## GaSe$_2$Y (R-3m)
HSE06 results
atomic volume: 26.6 Å³ per atom

## Ni3PtSi4Ge4 (I4/mmm)
MACE-MPA-0 (machine-learned potential) results
atomic volume: 15.6 Å³ per atom

## CoRuSi$_2$Ti$_2$ (Pmn2$_1$)
r²SCAN results
atomic volume: 13.7 Å³ per atom

## B$_2$TaW (Pm)
r²SCAN results
atomic volume: 10.8 Å³ per atom

## In$_2$Sb$_4$Se$_4$Te$_5$ (Cm)
r2SCAN+D3(BJ)-ATM results
atomic volume: 30.2 Å³ per atom

## AgGaMg$_2$Se$_4$ (I-42m)
HSE06 results
atomic volume: 25.8 Å³ per atom

## AuHf (P4/nmm)
r²SCAN results
atomic volume: 19.2 Å³ per atom

## Y4Hf2As5P (Cm)
BEEF-vdW results
atomic volume: 22.6 Å³ per atom

## O$_8$Sn$_3$Zr (Immm)
PBEsol results
atomic volume: 12.4 Å³ per atom

## Co$_6$Si$_4$Ti (P-6m2)
r2SCAN+rVV10 results
atomic volume: 11.3 Å³ per atom

## ZrGaSe (P4/nmm)
MACE-MPA-0 (machine-learned potential) results
atomic volume: 19.7 Å³ per atom

## MgSn2As2 (R-3m)
PBEsol results
atomic volume: 23.6 Å³ per atom

## TaMoS2Se2 (Pmc21)
rVV10 results
atomic volume: 20.9 Å³ per atom

## Ba$_3$Bi$_2$Li$_2$NaSb (Amm2)
HSE06 results
atomic volume: 34.2 Å³ per atom

## TiAg2Al (Fm-3m)
SevenNet-0 (machine-learned potential) results
atomic volume: 16.9 Å³ per atom

## Al$_8$Cu (I4/mmm)
PET-OMAD-S (machine-learned potential) results
atomic volume: 15.5 Å³ per atom

## Cu$_4$Ni$_5$Pd$_3$Sn$_4$ (Pmmm)
r²SCAN results
atomic volume: 13.9 Å³ per atom

## WMn2Al (Fm-3m)
PBEsol results
atomic volume: 12.5 Å³ per atom

## Se$_2$SnTa (P-6m2)
r²SCAN results
atomic volume: 23.6 Å³ per atom

## Bi$_2$Cd$_2$ScZr (P-4m2)
BEEF-vdW results
atomic volume: 26.9 Å³ per atom

## SrCaLa2Ag2Te6 (Pm)
PBEsol results
atomic volume: 31.3 Å³ per atom

## Ca$_2$Ga$_4$GeLaSi$_3$Y (Cm)
PBEsol results
atomic volume: 21.0 Å³ per atom

## PdCu2Sn2 (P-6m2)
r²SCAN results
atomic volume: 18.0 Å³ per atom

## NaOsOCl4 (C2/m)
r2SCAN+D3(BJ) results
atomic volume: 20.7 Å³ per atom